Calculated properties

orthorhombic ZnSnN2 in Pmn2_1, no. 31 | PBEsol | ΔE relative to the Pna21 configuration 91.52 meV per atom
triclinic CsAlSiO4 in P1, no. 1 | HSE06 (remark: doubtful: it includes the strain energy of another functional's geometry) | ΔE relative to the Pna21 configuration 61.47 meV per atom
ZnGeN2 in Pmn21 | PET-OMat-S (machine-learned potential) | ΔE relative to the Pna21 configuration 136.3 meV per atom